Task: estimate the Boltzmann equation in r2SCAN+rVV10 result for Ag2AuTaTe4 (P-42m, #111) (temperature: 300).
Answer: mean lattice thermal conductivity at 300 K by the Boltzmann equation in r2SCAN 2.21 W/(m K), lattice thermal conductivity in its worst direction at 300 K by the Boltzmann equation in r2SCAN 1.99 W/(m K), ratio of the best direction's lattice thermal conductivity to the worst's at 300 K by the Boltzmann equation in r2SCAN 1.34, mean width of the phonons, as a share of their frequency, at 300 K by the Boltzmann equation in r2SCAN 2.38 % and share of the lattice thermal conductivity that is tunnelling between modes at 300 K by the Boltzmann equation in r2SCAN 1.82 %

Q: What does HSEsol give for La2YTa2NbO12 (C2/c, #15)?
A: The volume is 13 Å³ per atom.

Q: What does DFT (r2SCAN) give for TlCuZnI4 (I222, #23)?
A: The density is 5.41 g/cm³, the energy above competing phases is 22 meV/atom and the cohesive energy is 2.35 eV/atom.

Q: What does r2SCAN+rVV10 give for Ac3AsSe2 (Immm, #71)?
A: The density is 7.96 g/cm³, the energy above competing phases is 3 meV/atom, the cohesive energy is 5.40 eV/atom and the states at Fermi level is 0.41 per eV per atom.

Task: estimate the r2SCAN+U result for Sr2MgWO6 (I4/m, #87).
Answer: magnetic moment 0.0 μB per atom

Q: What does DFT (r2SCAN) give for Ti2SiC3 (R3m, #160)?
A: The volume is 10 Å³ per atom.

Task: estimate the r2SCAN+rVV10 result for the (0001) surface of Mo16S31 (R3m).
Answer: surface energy 0.2 J/m²

Task: estimate the DFT (r2SCAN) result for LiTiAl6 (Fm-3m, #225) (spin-orbit: if heavy).
Answer: logarithmic mean energy of the phonons that couple 25.3 meV and product of λ and the phonons' mean square energy in r2SCAN, with any correction for spin-orbit coupling 240 meV²

Task: estimate the G₀W₀@r2SCAN result for SbP (Fm-3m).
Answer: lifetime of electrons at 2 eV by G0W0 11.9 fs, inelastic mean free path of electrons at 2 eV by G0W0 19.5 nm, inelastic mean free path of electrons at 5 eV by G0W0 2.9 nm, lifetime of holes at 2 eV by G0W0 12.6 fs and inelastic mean free path of holes at 2 eV by G0W0 15.5 nm

Task: estimate the DFT (r2SCAN) result for the (010) face of Cr4AlB4 (Immm, #71).
Answer: work function 4.1 eV

Q: What does DFT (r2SCAN) give for KLaW2O8 (I-4, #82)?
A: The electronic permittivity is 3.56, the lowest optical vibration at Γ is 72 cm⁻¹ and the highest vibration at Γ, with the longitudinal shift is 935 cm⁻¹.

Task: estimate the Boltzmann equation in the hybrid HSE06 result for K7Ba5Cu7O12 (Amm2, #38).
Answer: share of the lattice thermal conductivity that is tunnelling between modes in HSE06 at 300 K 32 %, ratio of the best direction's lattice thermal conductivity to the worst's at 300 K by the Boltzmann equation in HSE06 1.23, lattice thermal conductivity in its worst direction at 300 K by the Boltzmann equation in HSE06 1.01 W/(m K), mean width of the phonons, as a share of their frequency, in HSE06 at 300 K 5.9 % and mean lattice thermal conductivity at 300 K by the Boltzmann equation in HSE06 1.10 W/(m K)

Task: estimate the DFT (r2SCAN) result for GeOs2SiS4 (P1).
Answer: density 7.28 g/cm³, energy above competing phases 177 meV/atom and cohesive energy 4.89 eV/atom

Task: estimate the derived from AMSET without the carriers' screening of phonons (r2SCAN's bands fitted to HSE06's, with spin-orbit coupling), and from the phonons' Boltzmann equation (r2SCAN) result for stannite Cu2CdSiTe4 (I-42m, #121) (temperature: 300).
Answer: peak figure of merit with electrons at 600 K for the lattice scaled from 300 K 0.46

Task: estimate the DFT (r2SCAN) result for the (103) face of AgCuAl2S4 (I-42m, #121) (remark: may be polar).
Answer: surface energy 0.6 J/m²

Task: estimate the DFT (r2SCAN) result for HoScGa (Pnma, #62) (remark: 4f levels left out).
Answer: calculated band gap 0.0 eV